Simulation summary

When substitutional Li on the Co site (Li$_{\mathrm{Co}}$) in cobalt silicide CoSi$_{2}$ (space group Fm$\bar{3}$m, cubic) (rich limits from the elemental reference phases or the onset of spontaneous vacancy formation, neglecting secondary compound phases) is calculated with optB86b-vdW on r2SCAN geometries (remark: not checked against measurements), the dissolution energy of Li from bulk Li (Co-rich) is 2.32 eV and the dissolution energy of Li from bulk Li (Si-rich) is 0.98 eV.
We ran DD-PBE0 on r2SCAN geometries on lithium interstitial in amorphous WO$_{3}$ (defect charge +1, E$_{F}$ at mid-gap, mean over cells (lowest-energy site in each)) (remark: not checked against measurements; a learned potential made the glass; the glass settled further in some cells) and found that its solution energy relative to an isolated Li atom is -6.69 eV.
When one H2 molecule in organosilicate glass (SiCOH) with one methyl group to three Si (modelled as Si30C10O55H30) (at one cell's lowest site, centred 2.82 Å from the nearest atom of the undisturbed glass, closest contact H to H 2.76 Å) is calculated with PBE0-D3(BJ) on r2SCAN+rVV10 geometries (remark: not checked against measurements; the glass is a bond-switching model), the dissolution energy (referenced to the free gas, negative if favorable) is -0.15 eV.
When Ag on Ta's site in TaN (space group P-6m2) is calculated with RPBE on r2SCAN geometries (remark: not checked against measurements), the dissolution energy of Ag with elemental bulk Ag and Ta as reference states is 4.90 eV.